Computed values

Crystal	Space group	Case	Method	Remark	Result
NO adsorbed on monolayer WSe2 (freestanding)	-	coverage 0.66 per nm², intact	r²SCAN+rVV10	-	net QTAIM charge of the adsorbate -0.03 e; adsorption-induced change in vacuum level, ΔE_vac 0.00 eV; size of the Hirshfeld-partitioned spin moment on the adsorbed species 0.98 μ_B
BN	P63mc, hexagonal	wurtzite structure, in shear on (10-10) along [-12-10], other stresses relaxed	DFT (r2SCAN)	-	Cauchy shear stress τ under 21% shear deformation 69.7 GPa; Cauchy shear stress τ under 22.8% shear deformation 70.7 GPa; Cauchy shear stress τ under 23.6% shear deformation 69.3 GPa
ferroelectric orthorhombic HfO2	-	H–Ti defect pair (H_i–Ti_Hf), charge -2, C1 symmetry, local vibrational mode: the highest of 3	DFT (r2SCAN)	-	H→D isotope shift of the defect's harmonic vibrational frequency -452.2 1/cm; harmonic isotopic frequency ratio ω_H/ωD (D substituted for the H atom of the defect) 1.401
clean W(110)	-	Si atom (in SiH; bonded to H, and to 4 W of the surface) of the adsorbed product of the step SiH2* → SiH* + H* (earlier: SiH4 dissociates at its bond to H, then the fragment gives H to the face), coverage 0.88 per nm²	r²SCAN on r²SCAN+rVV10 geometries	the product may have lower forms	ground-state partial charge on Si from Bader analysis 0.35 e; atoms-in-molecules (AIM) charge on Si with the core vacancy present and its charge counted -0.41 e; number of electrons gained by the adsorbate on core-hole formation from Bader analysis, which overestimates the charge transfer 1.42